Calculated properties

| Crystal | Symmetry | Method | Remark | Result |
|---|---|---|---|---|
| Y₂GeAs | Cmcm | PET-OMAD-S (machine-learned potential) | - | isotropic shear modulus μ (Hill approximation) 47.34 GPa; isotropic Young's modulus in the Voigt–Reuss–Hill (VRH) scheme 118.5 GPa; polycrystalline Poisson's ratio ν (Hill average) 0.251; longitudinal sound speed in the polycrystalline material 4.930 km s⁻¹; polycrystalline transverse sound velocity 2.841 km s⁻¹; Debye characteristic temperature from elastic data 330.1 K |
| BaSr₂In₃ | P4/mmm | PET-OMat-S (machine-learned potential) | doubtful: it relaxed to a cell whose proportions differ from the given one's by over 8% | isotropic shear modulus μ (Hill approximation) 14.42 GPa; isotropic Young's modulus in the Voigt–Reuss–Hill (VRH) scheme 37.27 GPa; second-order elastic constant C11 38.73 GPa; second-order elastic constant C12 21.30 GPa; second-order elastic constant C13 27.59 GPa; second-order elastic constant C33 40.62 GPa |
| Nb3WMo2 | Imma | PET-OMAD-S (machine-learned potential) | - | isotropic shear modulus μ (Hill approximation) 58.76 GPa; isotropic Young's modulus in the Voigt–Reuss–Hill (VRH) scheme 161.0 GPa; polycrystalline Poisson's ratio ν (Hill average) 0.370; longitudinal sound speed in the polycrystalline material 5.076 km s⁻¹; polycrystalline transverse sound velocity 2.305 km s⁻¹; Debye characteristic temperature from elastic data 304.7 K |
| ScMg2Cu2 | P-1 | r2SCAN | doubtful: a reported test of magnetic order or of stability may not show what is said of it | isotropic shear modulus μ (Hill approximation) 27.31 GPa; isotropic Young's modulus in the Voigt–Reuss–Hill (VRH) scheme 72.24 GPa |
| Ba₃SrCu₂As₂O₂ | Pm | HSE06 | - | isotropic shear modulus μ (Hill approximation) 30.19 GPa; isotropic Young's modulus in the Voigt–Reuss–Hill (VRH) scheme 75.90 GPa; energy of mixing ΔE_mix (reference states: Ba₂CuAsO and Sr₂CuAsO, both in space group P21/m) 15.26 meV per atom; polycrystalline Poisson's ratio ν (Hill average) 0.257; longitudinal sound speed in the polycrystalline material 4.051 km s⁻¹; polycrystalline transverse sound velocity 2.316 km s⁻¹ |
| ZrGeSeTe₃ | Cmc2₁ | PET-MAD-S 1.6+D3(BJ) (machine-learned potential) | - | isotropic shear modulus μ (Hill approximation) 16.39 GPa; isotropic Young's modulus in the Voigt–Reuss–Hill (VRH) scheme 39.89 GPa; polycrystalline Poisson's ratio ν (Hill average) 0.217 |
| La₈Si₇Ge | Cm | PET-MAD-S 1.6 (machine-learned potential) | - | isotropic shear modulus μ (Hill approximation) 29.93 GPa; isotropic Young's modulus in the Voigt–Reuss–Hill (VRH) scheme 76.87 GPa; ω_max(Γ) of the simulation cell 276.8 cm^-1; energy of mixing ΔE_mix (reference states: LaGe and LaSi, both in space group Cmcm) 2.696 meV per atom; polycrystalline Poisson's ratio ν (Hill average) 0.284; longitudinal sound speed in the polycrystalline material 4.217 km s⁻¹ |
| V₉MoW | Cm | PET-OMat-S (machine-learned potential) | - | isotropic shear modulus μ (Hill approximation) 25.58 GPa; isotropic Young's modulus in the Voigt–Reuss–Hill (VRH) scheme 73.35 GPa; ω_max(Γ) of the simulation cell 258.0 cm^-1; energy of mixing ΔE_mix (reference states: V₉Mo₂ and V₉W₂, both in space group C2/m) 0.266 meV per atom; polycrystalline Poisson's ratio ν (Hill average) 0.433; longitudinal sound speed in the polycrystalline material 5.209 km s⁻¹ |
| Ta₃MoW₂Al₂ | I4mm | MACE-MPA-0 (machine-learned potential) | - | isotropic shear modulus μ (Hill approximation) 75.07 GPa; isotropic Young's modulus in the Voigt–Reuss–Hill (VRH) scheme 200.5 GPa; ω_max(Γ) of the simulation cell 277.4 cm^-1; energy of mixing ΔE_mix (reference states: Ta₂WAl and Mo₂WAl, both in space group P4/mmm) -4.724 meV per atom; polycrystalline Poisson's ratio ν (Hill average) 0.335; longitudinal sound speed in the polycrystalline material 4.742 km s⁻¹ |
| NiCu₄Al₂ | Cm | SevenNet-0 (machine-learned potential) | - | isotropic shear modulus μ (Hill approximation) 32.64 GPa; isotropic Young's modulus in the Voigt–Reuss–Hill (VRH) scheme 90.34 GPa; polycrystalline Poisson's ratio ν (Hill average) 0.384; longitudinal sound speed in the polycrystalline material 4.948 km s⁻¹; polycrystalline transverse sound velocity 2.148 km s⁻¹; Debye characteristic temperature from elastic data 312.9 K |
| Ga2GeSe | I-42d | r2SCAN | - | isotropic shear modulus μ (Hill approximation) 35.82 GPa; isotropic Young's modulus in the Voigt–Reuss–Hill (VRH) scheme 89.61 GPa; second-order elastic constant C11 91.30 GPa; second-order elastic constant C12 45.82 GPa; second-order elastic constant C13 41.99 GPa; second-order elastic constant C33 97.42 GPa |
| Ca₆Cu₁₄MgZn₂Ag | R3m | PET-OMAD-S (machine-learned potential) | - | isotropic shear modulus μ (Hill approximation) 28.77 GPa; isotropic Young's modulus in the Voigt–Reuss–Hill (VRH) scheme 76.41 GPa; ω_max(Γ) of the simulation cell 282.9 cm^-1; energy of mixing ΔE_mix (reference states: Ca₃Cu₇MgZn and Ca₃Cu₇ZnAg, both in space group R3̄m) -4.138 meV per atom; polycrystalline Poisson's ratio ν (Hill average) 0.328; longitudinal sound speed in the polycrystalline material 4.367 km s⁻¹ |
| Ba₂AlSnAs | P2₁/m | PBEsol | - | isotropic shear modulus μ (Hill approximation) 15.05 GPa; isotropic Young's modulus in the Voigt–Reuss–Hill (VRH) scheme 38.24 GPa; polycrystalline Poisson's ratio ν (Hill average) 0.270; longitudinal sound speed in the polycrystalline material 3.188 km s⁻¹; polycrystalline transverse sound velocity 1.790 km s⁻¹; Debye characteristic temperature from elastic data 181.3 K |
| Co₅Cu | P6̄m2 | MEAM (force field) | - | isotropic shear modulus μ (Hill approximation) 79.78 GPa; isotropic Young's modulus in the Voigt–Reuss–Hill (VRH) scheme 210.5 GPa; second-order elastic constant C11 317.2 GPa; second-order elastic constant C12 141.6 GPa; second-order elastic constant C13 130.8 GPa; second-order elastic constant C33 308.9 GPa |
| La2RhAl4Ge2 | I4/mmm | PET-OMAD-S (machine-learned potential) | - | isotropic shear modulus μ (Hill approximation) 35.19 GPa; isotropic Young's modulus in the Voigt–Reuss–Hill (VRH) scheme 92.31 GPa; second-order elastic constant C11 145.8 GPa; second-order elastic constant C12 54.72 GPa; second-order elastic constant C13 47.16 GPa; second-order elastic constant C33 145.8 GPa |
| AgNCS | P21/m | r²SCAN+D3(BJ) | - | isotropic shear modulus μ (Hill approximation) 4.58 GPa; isotropic Young's modulus in the Voigt–Reuss–Hill (VRH) scheme 13.19 GPa; polycrystalline Poisson's ratio ν (Hill average) 0.440 |
| Nb₂W₂O₁₁ | R3̄m | rVV10 | - | isotropic shear modulus μ (Hill approximation) 24.51 GPa; isotropic Young's modulus in the Voigt–Reuss–Hill (VRH) scheme 63.70 GPa; second-order elastic constant C11 144.7 GPa; second-order elastic constant C12 73.67 GPa; second-order elastic constant C13 31.53 GPa |
| MgCdS₂ | P4̄m2 | PET-OMat-S (machine-learned potential) | - | isotropic shear modulus μ (Hill approximation) 18.47 GPa; isotropic Young's modulus in the Voigt–Reuss–Hill (VRH) scheme 49.73 GPa; energy of mixing ΔE_mix (reference states: CdS and MgS, both in space group F4̄3m) 1.661 meV per atom; polycrystalline Poisson's ratio ν (Hill average) 0.346; longitudinal sound speed in the polycrystalline material 4.809 km s⁻¹; polycrystalline transverse sound velocity 2.333 km s⁻¹ |
| Ca₃ZnAl₃Ge₂ | P6̄2m | MACE-MPA-0 (machine-learned potential) | - | isotropic shear modulus μ (Hill approximation) 32.18 GPa; isotropic Young's modulus in the Voigt–Reuss–Hill (VRH) scheme 80.06 GPa; second-order elastic constant C11 85.15 GPa; second-order elastic constant C12 35.38 GPa; second-order elastic constant C13 31.51 GPa; second-order elastic constant C33 102.7 GPa |
| Co2NiAl3 | P3m1 | PET-OMat-S (machine-learned potential) | - | isotropic shear modulus μ (Hill approximation) 50.80 GPa; isotropic Young's modulus in the Voigt–Reuss–Hill (VRH) scheme 134.2 GPa; second-order elastic constant C11 188.3 GPa; second-order elastic constant C12 93.27 GPa; second-order elastic constant C13 73.58 GPa; second-order elastic constant C33 274.5 GPa |
| Sc₃TeSe | P2₁/m | SevenNet-0 (machine-learned potential) | - | isotropic shear modulus μ (Hill approximation) 15.88 GPa; isotropic Young's modulus in the Voigt–Reuss–Hill (VRH) scheme 44.32 GPa; polycrystalline Poisson's ratio ν (Hill average) 0.395; longitudinal sound speed in the polycrystalline material 4.259 km s⁻¹; polycrystalline transverse sound velocity 1.772 km s⁻¹; Debye characteristic temperature from elastic data 211.7 K |
| MgAg₂SiSSe₃ | Cm | SevenNet-0+D3(BJ) (machine-learned potential) | - | isotropic shear modulus μ (Hill approximation) 5.14 GPa; isotropic Young's modulus in the Voigt–Reuss–Hill (VRH) scheme 14.90 GPa; polycrystalline Poisson's ratio ν (Hill average) 0.449; longitudinal sound speed in the polycrystalline material 3.456 km s⁻¹; polycrystalline transverse sound velocity 1.049 km s⁻¹; Debye characteristic temperature from elastic data 123.6 K |
| PtAu4Ag | Cmc21 | PET-OMAD-S (machine-learned potential) | - | isotropic shear modulus μ (Hill approximation) 33.34 GPa; isotropic Young's modulus in the Voigt–Reuss–Hill (VRH) scheme 93.86 GPa; polycrystalline Poisson's ratio ν (Hill average) 0.408; longitudinal sound speed in the polycrystalline material 3.418 km s⁻¹; polycrystalline transverse sound velocity 1.350 km s⁻¹; Debye characteristic temperature from elastic data 178.9 K |
| TaNb₆Co₆ | R3̄m | PET-OMat-S (machine-learned potential) | - | isotropic shear modulus μ (Hill approximation) 81.92 GPa; isotropic Young's modulus in the Voigt–Reuss–Hill (VRH) scheme 214.8 GPa; second-order elastic constant C11 316.1 GPa; second-order elastic constant C12 119.5 GPa; second-order elastic constant C13 128.9 GPa; second-order elastic constant C33 316.6 GPa |